Computed values

hexagonal diamond Sn (P63/mmc, no. 194), -0.5% (0001) biaxial strain by LDA => DOS near EF (about ±0.2 eV) 0.066 states/eV per atom
CdPb2Se2Te (P-3m1, no. 164) by PBEsol => harmonic average of the effective mass of holes over crystal directions 0.605 m_e, isotropic shear modulus μ (Hill approximation) 21.54 GPa, Young's modulus E in the Hill approximation 57.19 GPa, elastic stiffness constant C11 80.06 GPa, elastic stiffness constant C12 42.33 GPa
gamma-CuI (F-43m, no. 216) by HSE06 => calculated direct gap Eg,dir 2.602 eV; vs experimental value: band gap = 2.95 eV (sphalerite, 298 K, direct)
PbSnSr4O8 (C2/m, no. 12), in the unit cell of Sr4TiSnO8 by PBEsol => calculated band gap 2.6 eV
MgZnNa2F6 (Fm-3m) by HSE06 => atomic volume 12 Å³ per atom
wurtzite BeO, +1% (10-10) biaxial strain by r2SCAN => wavenumber of the lowest-lying optical phonon at the Brillouin zone centre (negative if imaginary) 333.8 1/cm, orientation-averaged phonon thermal conductivity at room temperature 306.5 W m⁻¹ K⁻¹, κ_lat ⊥ c at room temperature 311.7 W m⁻¹ K⁻¹, c-axis component of the lattice thermal conductivity tensor at room temperature 296.2 W m⁻¹ K⁻¹, orientation-averaged phonon thermal conductivity at room temperature for isotopically pure material 313.3 W m⁻¹ K⁻¹; vs experimental value: unstrained BeO (P63mc): thermal conductivity = 2.5 W/(cm K) (approximate); unstrained BeO (beryllia, P63mc): thermal conductivity = 260 W/(m K) (298 K); unstrained BeO (bromellite, P63mc): thermal conductivity = 370 W/(m K) (in the basal plane)
Sc3GeS2 (P-3m1, no. 164) by PET-OMAD-S (machine-learned potential) => elastic stiffness constant C44 80.43 GPa, ν (Hill average) 0.272, longitudinal sound velocity vl (polycrystalline) 6.260 km s⁻¹, polycrystalline transverse sound velocity 3.505 km s⁻¹, Debye temperature from elastic constants 442.3 K
In2PSb (R3m), at 1.5 GPa by r2SCAN => dilatation ΔV/V -2.651 %